Simulation summary

MS-B86bl gives IrTiCu6 in P4/mmm, no. 123 (remark: doubtful: it includes the strain energy of another functional's geometry) a formation energy of 0.1 eV atom⁻¹.
HSE06 hybrid DFT gives Zr4BN3 in Pm-3m a formation energy of -1.6 eV atom⁻¹.
DFT (PBEsol) predicts that Ta2P in P-62m, no. 189 has a formation energy of -0.7 eV atom⁻¹.
HSE06 hybrid DFT gives MgZn7Si4 in P-43m a formation energy of 0.1 eV atom⁻¹.
r2SCAN+D3(BJ) predicts that Cs2Pd3Se4 in Fmmm has a formation energy of -0.8 eV atom⁻¹.
DFT-LDA predicts that La2GaSi2Ge in P-6m2, no. 187 (remark: doubtful: it includes the strain energy of another functional's geometry) has a formation energy of -0.7 eV atom⁻¹.
MS-B86bl gives RhIn in P2_13, no. 198 (remark: doubtful: it includes the strain energy of another functional's geometry) a formation energy of -0.3 eV atom⁻¹.
MACE-MPA-0 (machine-learned potential) gives MgScGa6 in P4/mmm, no. 123 a formation energy of -0.3 eV atom⁻¹.
r2SCAN meta-GGA predicts that VCrB in Ima2 has a formation energy of -0.4 eV atom⁻¹.
SevenNet-l3i5 (machine-learned potential) gives CuAuSn8 in C222, no. 21 a formation energy of 0.0 eV atom⁻¹.
DFT-LDA gives ZnGeS2 in P3m1, no. 156 a formation energy of -0.6 eV atom⁻¹.
HSE06 hybrid DFT predicts that ScCu4Sn in F-43m, no. 216 has a formation energy of -0.2 eV atom⁻¹.
DFT (PBEsol) gives Ge2P3N in P2_1, no. 4 a formation energy of 0.1 eV atom⁻¹.
WC gives ordered Mg0.25Cd0.25Zn0.5O in P3m1, no. 156 (remark: doubtful: it includes the strain energy of another functional's geometry) a formation energy of -1.6 eV atom⁻¹.
r2SCAN meta-GGA gives KBaTa2O6 in Fm-3m a formation energy of -3.1 eV atom⁻¹.
DFT (PBEsol) predicts that FrRuCl4F2 in P-1, no. 2 (remark: not the ground state) has a formation energy of -1.3 eV atom⁻¹.
r2SCAN+D3(BJ) predicts that Na2AgRhCl6 in R3 has a formation energy of -1.3 eV atom⁻¹.
DFT-LDA gives LuSc3O6 in R-3 a formation energy of -3.8 eV atom⁻¹.
HSE06 hybrid DFT gives YPd in Cmcm, no. 63 a formation energy of -1.1 eV atom⁻¹. In experiments on YPd (phase not stated), the formation enthalpy is -190 kJ/mol (298 K, high temperature calorimetry).
HSE06 hybrid DFT gives TaAgCu4 in F-43m, no. 216 a formation energy of 0.2 eV atom⁻¹.
DFT (PBEsol) predicts that SnGe7Si4 in P1, no. 1 (remark: doubtful: it relaxed to a cell whose proportions differ from the given one's by over 8%) has a formation energy of 0.0 eV atom⁻¹.
SCAN predicts that GaBiS2 in P2/c, no. 13 (remark: doubtful: it includes the strain energy of another functional's geometry) has a formation energy of -0.5 eV atom⁻¹.
r2SCAN meta-GGA predicts that ordered Sn0.5Ge0.5As in I-42d, no. 122 (remark: doubtful: it relaxed to a cell whose proportions differ from the given one's by over 8%) has a formation energy of 0.2 eV atom⁻¹.
PET-OMat-S (machine-learned potential) gives ordered ScTe0.5S0.5 in R3m, no. 160 a formation energy of -1.5 eV atom⁻¹.
r2SCAN meta-GGA predicts that SrLa2O4 in Fd-3m, no. 227 has a formation energy of -3.4 eV atom⁻¹.
DFT (PBEsol) gives ZrSi2C3 in Imm2, no. 44 a formation energy of -0.1 eV atom⁻¹.
DFT (PBEsol) gives Al7PAs4Sb2 in R3m, no. 160 a formation energy of -0.3 eV atom⁻¹.
HSE06 hybrid DFT predicts that MgScPdSn in F-43m, no. 216 has a formation energy of -0.7 eV atom⁻¹.
HSE06 hybrid DFT predicts that In4BPSb4 in R3m, no. 160 has a formation energy of 0.2 eV atom⁻¹.
HSE06 hybrid DFT gives Si3Te4 in R-3m, no. 166 (remark: doubtful: it includes the strain energy of another functional's geometry) a formation energy of 0.1 eV atom⁻¹.
DFT (PBEsol) predicts that Ag2Pb2S3 in C2/m, no. 12 has a formation energy of -0.3 eV atom⁻¹.
mBEEF predicts that CaPtGeSi2 in I4mm, no. 107 has a formation energy of -0.6 eV atom⁻¹.